DFT results

NbPt<sub>2</sub> (Immm) / mBEEF / N(E) within ~0.4 eV of E<sub>F</sub> 0.536 states/eV per atom
Hf<sub>3</sub>Co<sub>6</sub>B<sub>3</sub>Si<sub>2</sub>Ge (Fmm2) / PET-OMat-S (machine-learned potential) / Voigt–Reuss–Hill shear modulus 116.6 GPa / polycrystalline Young's modulus (Hill) 294.2 GPa / highest Gamma-point phonon wavenumber of the calculated cell 542.7 1/cm / mixing energy relative to HfCo<sub>2</sub>BSi and HfCo<sub>2</sub>BGe in the I4mm structure 2.748 meV per atom / Poisson's ratio (Voigt–Reuss–Hill average) 0.262 / polycrystalline longitudinal elastic wave velocity v<sub>l</sub> 6.072 km/s
(110)-oriented MgY<sub>3</sub>Pd<sub>2</sub>CuAl<sub>2</sub> surface (Amm2), 5.7 Å film / HSEsol / N(E) within ~0.2 eV of E<sub>F</sub> 0.498 states/eV per atom
(110)-oriented MgZrPdAg surface (F-43m), 9.3 Å film / DFT (PBEsol) / WF 3.94 eV
tetragonal Zr2Ti4TaMoGe4 (I4mm, No. 107) / SCAN / N(E) within ~0.4 eV of E<sub>F</sub> 0.692 states/eV per atom
Co5Ni4Cu2Ag (Cm) / DFT (PBEsol) / density ρ 9.526 g/cc / mean nearest-neighbour distance 2.424 angstrom / lattice parameter along the a axis 9.313 angstrom / length of lattice vector b 2.507 angstrom / c 11.85 angstrom / conventional unit cell angle β 105.6 deg
Cs2K2ZnSb2 (R-3m) / SevenNet-0 (machine-learned potential) / V/N 50.3 Å^3/atom
Sr2PtZn7 (C222), Au substituting for Zn (site 4 of 5), 1 in 21 / r²SCAN+rVV10 (remark: doubtful: it includes the strain energy of another functional's geometry) / ΔE<sub>sub</sub> -0.83 eV
MnAlB (C2/m), (010) surface, 8.7 Å film / DFT (r2SCAN) / N(E) within ~0.2 eV of E<sub>F</sub> 0.307 states/eV per atom / degree of spin polarisation around E<sub>F</sub> -32.82 % / max. atomic spin moment m<sub>s</sub> 2.863 μB
SiAs<sub>2</sub>, neutral vacancy on the As sublattice (site 3 of 4) in a sheet, 48-atom cell / hybrid DFT (HSE06) / IP 5.64 eV
(100)-oriented LaZnPO surface (P4/nmm), 6.0 Å film / hybrid DFT (HSE06) / calculated E<sub>g</sub> 1.34 eV; vs observed: bulk LaZnPO (P4/nmm): band gap = 1.5 eV (approximate)
PbCdBr2I2 (C2/m), sheet, 3 layers / rVV10 / directionally averaged hole effective mass (harmonic mean) 0.672 m_e
Pt, (111) film, about 9 Å thick, with Co for the outermost Pt / PBEsol+DMFT / long-time d-shell moment in the paramagnet (maximum over sites) 1.928 μB / largest equal-time local magnetic moment of any d shell 2.001 μB
K2NaNbSe4 (I-42m) / DFT (r2SCAN) / electron effective mass m* 0.87 m_e
Ta2V3Co (R-3m), Ti substituting for V, 1 in 12 / MS-B86bl (remark: doubtful: it includes the strain energy of another functional's geometry) / ΔE<sub>sub</sub> 0.23 eV
ilmenite-type SnTiO3 (R-3), sheet, 1 layer / DFT (LDA) / electron affinity 3.42 eV